Calculated properties

We ran rev-vdW-DF2 on W3MoS8 (#25) ((010) in-plane biaxial strain of +1.6%, no out-of-plane cell relaxation) and found that its orientationally averaged effective hole mass (harmonic average) is 0.605 mₑ.